First-principles data

formula  symmetry  system  functional  remark  result
amorphous form of InGaZnO4  -  Ga atom (bonded to 4 O at 1.84 to 1.90 Å) (the higher in coupling of 2 such), pristine, quenched model 3  HSE06 on r2SCAN geometries  such values missed their lab check; a learned potential made the glass  nuclear quadrupole coupling constant C_Q of ⁷¹Ga 15.2 MHz
amorphous In-Ga-Zn oxide (In:Ga:Zn = 4:2:3)  -  Ga atom (bonded to 4 O; 2.31 Å from the defect) at interstitial H (charge -1; as a hydroxyl; nearest metals Ga at 2.3 Å, Zn at 2.5 Å, Zn at 2.5 Å, Zn at 2.5 Å and Ga at 2.6 Å)  HSE06 on r2SCAN geometries  such values missed their lab check; a learned potential made the glass; it may ionize in a larger cell; metals trap two of the electrons, and in HSE06 such forms are almost never as stable as charge +1  nuclear quadrupole coupling constant C_Q of ⁷¹Ga 22.6 MHz
self-trapped holes (peroxide, charge state +2) in amorphous In-Zn-O (In:Zn = 1:3)  -  on atoms within a few Å of an O site at the top of the valence band, originally bonded to Zn at 1.96 Å, Zn at 2.03 Å, In at 2.17 Å, In at 2.18 Å  DFT-HSE06  a learned potential made the glass; not checked against measurements, and a related check on crystals missed; a single hole may be bound too weakly; one site in one model; a lower form of another sort isn't counted  effective two-electron correlation energy (U_eff) -0.81 eV
thiophene adsorbed on α-cristobalite SiO2(101) with 4.9 single silanols per nm²  -  intact molecule, surface coverage 0.61 nm^-2  rev-vdW-DF2//r2SCAN+rVV10  the same calculation in r2SCAN+rVV10 missed its lab check  adsorption energy (negative if bound) -0.47 eV
Pr-substituted polar orthorhombic HfO2 with Pr on 6.25% of cation sites and 1.56% of the O sites vacant to compensate it  -  stress-free, one Hf30Pr2O63 SQS, monodomain, 1 = long axis, 3 = polarization direction with fluorite as the nonpolar reference  DFT (LDA)  not checked against measurements  elastic stiffness coefficient c11 (Voigt notation) 394 GPa; elastic stiffness coefficient c22 (Voigt notation) 385 GPa; elastic stiffness coefficient c33 (Voigt notation) 376 GPa; elastic stiffness coefficient c23 (Voigt notation) 132 GPa; elastic stiffness coefficient c13 (Voigt notation) 129 GPa; elastic stiffness coefficient c12 (Voigt notation) 160 GPa
gaseous ZnC10H23NO in the saturated vapor over solid Zn2(C8H18NO)2(Et)2 (C8H18NO has SMILES CC(CN(C)C)C(C)(C)[O-])  -  molecular crystal in the P21/c structure, primitive cell of 2 formula units  PBE0-D4//rev-vdW-DF2  the same calculation in rev-vdW-DF2 missed its lab check on differences between like compounds; melting and decomposition are ignored; this method overstates metal-organics' vapor pressures, on average over tenfold  mole fraction in the saturated vapor at a total pressure of 1 Torr 2.8e-06
monoclinic P21/c phase of ZrO2 with 12.5% of its cations replaced by Si plane by plane in adjacent cation planes normal to a of the polar phase  -  no applied stress or strain, modeled with a Zr28Si4O64 cell  DFT-PBEsol  not checked against measurements  E − E_Pca2_1 -24.6 meV per formula unit
AbC BcA-stacked parallel HfSe2-on-ZrSe2 heterobilayer  -  anion positions in capital letters, lowest plane first, strained to remove the lattice mismatch  rev-vdW-DF2 with spin-orbit coupling  not checked against measurements; rough, as the gap is nearly or fully closed  valence band edge E_v at the zone centre relative to the vacuum above the top surface -5.479 eV; layer 1 character of the valence-band maximum (bottom layer = 1) 50 %; layer 2 character of the valence-band maximum (bottom layer = 1) 50 %; E_CBM(M) − E_vac (top side) -5.368 eV; fraction of the CBM state localized on layer 1 from the bottom 82 %; fraction of the CBM state localized on layer 2 from the bottom 18 %
single gas-phase pair of neutral Ca and La atoms  -  lowest-energy electronic solution found, head-on encounter, energy as E_CM  scalar-relativistic ωB97M-V  not checked against measurements  internuclear separation at closest approach for E = 1 eV 2.439 Å; internuclear separation at closest approach for E = 3 eV 2.123 Å; internuclear separation at closest approach for E = 10 eV 1.801 Å; internuclear separation at closest approach for E = 30 eV 1.487 Å; internuclear separation at closest approach for E = 100 eV 1.148 Å; internuclear separation at closest approach for E = 300 eV 0.868 Å
gas-phase fragmentation of the MoCl3Br2⁻ anion to MoCl2Br2⁻ and atomic chlorine  -  -  ωB97M-V//ωB97X-D3(BJ)  not checked against measurements  dissociation energy D_0 3.13 eV
gas-phase reaction CoCp(CO)2 + Si(CH3)(OSiH3)3 → Co(CH3)(CO)2 + Si(OSiH3)3(cyclo[CHCHCHCHCH])  -  second reactant: a molecular model of a methyl; surface modeled: a low-k organosilicate  ωB97M-V//ωB97X-D3(BJ)  -  Eckart tunneling correction factor at 100 °C for the highest transition state on the triplet path 1; Eckart tunneling correction factor at 200 °C for the highest transition state on the triplet path 1; Eckart tunneling correction factor at 300 °C for the highest transition state on the triplet path 1; Eckart tunneling correction factor at 400 °C for the highest transition state on the triplet path 1
TiF3⁻ + F dissociation channel of electron attachment to an isolated TiF4 molecule  -  -  ωB97M-V//ωB97X-D3(BJ)  not checked against measurements  thermochemical reaction threshold ΔE(0 K) 4.51 eV
AlN (0001) face with adsorbed fluorine (F/top-layer Al atomic ratio = 0.75)  -  surface Al atom (bonded to 3 N, and to Cl of the adsorbate; 1.8 Å below the adsorbate-free surface's top heavy atom) beside reacted AlCl3 (split into AlCl2 (on Al and F) and Cl (on Al)), surface coverage 1.00 nm⁻²  r2SCAN ΔSCF on r2SCAN+rVV10 geometries  its lab check passed, but had no case like this; the slab has an unscreened polarization field; other products may be lower  final-state term of ΔE_B(Al 2p3/2) relative to the substrate peak 0.11 eV
InGaZnO4:Sb (R3m, 11.1% substitution on the Zn site, [Sb] = 1.4×10²¹ cm⁻³)  -  Ga/Zn layer-ordered crystal, periodic neutral dopants, pristine r2SCAN cell, no SOC  DFT-r2SCAN  not checked against measurements  Fermi level position above the CBM (pristine host, same electron density, compensating jellium) 1.344 eV
near-interface Mg_Ga with added H in a-SiO2/a-InGaZnO4 (model 2)  -  d_int = 3.9 Å (in a-InGaZnO4, from interface #1)  HISS  one site in one model; the same calculation in HSE06 missed its lab check  (+2/0) charge transition level above the VBM of amorphous InGaZnO4 1.50 eV
Ni  Fm-3m  F trapped at a vacancy, ferromagnetic, F next to 9 Ni  RPBE  -  Bader charge on F -0.70 e; Bader atomic volume of fluorine 9.5 Å³; local magnetic moment on F 0.05 μB; Δμ_tot relative to the defect-free crystal -0.1 μB
gas-phase dissociative ionization e⁻ + IrMe2 → IrMe⁺ + CH3 + 2 e⁻  -  -  B2GP-PLYP-D3(BJ)//ωB97X-D3(BJ)  not checked against measurements  thermochemical reaction threshold ΔE(0 K) 10.97 eV
argutite (GeO2)  -  interstitial F atom (F_i)  DFT-HSE06  a lower state may be missing; the host's gap may be too narrow; this method missed its lab check  (-/+) level relative to the valence band maximum 2.53 eV; (-/+) level's depth below the conduction band minimum 1.27 eV
MgO  -  Ge replacing Mg (Ge_Mg), charge-state-specific ground-state geometry  DD-r2SCAN  not checked against measurements  (0/2+) level relative to the valence band maximum 5.55 eV; pressure coefficient of the (+2/0) transition level relative to the valence band maximum 28 meV/GPa; pressure coefficient of the depth of the (+2/0) charge transition level below the conduction band edge 37 meV/GPa
gas-phase ion-pair formation e⁻ + phenol → Ph⁺ + OH⁻ + e⁻  -  -  CCSD(T)//ωB97X-D3(BJ)  not checked against measurements  thermochemical reaction threshold ΔE(0 K) 11.18 eV
SiH3N(C(CH3)(NCH(CH3)2))(CH(CH3)2)(ads) on CoSi(100) with Co/Si surface termination  -  -  rev-vdW-DF2  this method missed its lab check; some starts fell apart, so it may be short-lived  adsorption energy E_ads (negative = bound) -2.53 eV; formation energy relative to CH4(g), NH3(g), SiH4(g) and H2(g) 3.94 eV
the gas-phase reaction AlH2(NMe2) → AlH + HNMe2  -  -  PBE0-D3(BJ)  not checked against measurements  enthalpy of activation, ΔH‡, at T = 298 K for one step 265.4 kJ mol⁻¹; one-step activation entropy at 298 K and 1 bar 11 J/(mol K)
the aqueous conversion of [Ru(OH)4(H2O)2] (octahedral, triplet) to [Ru(OH)4(H2O)2] (octahedral, singlet)  -  -  r2SCAN-D4/SMD//B3LYP-D4 with no outer waters  not checked against measurements  standard Gibbs energy change (ΔG°, 25 °C) 35.5 kJ mol⁻¹
C segregant at the Σ11 (113)[1-10] STGB in fcc Ir  -  Γ = 1/0.86 atoms/nm²  DFT-PBEsol  only its sign in r2SCAN was checked against measurements  Rice-Wang change in work of separation per solute atom, solute at its most stable site on either fracture surface (negative if embrittling) -1.71 eV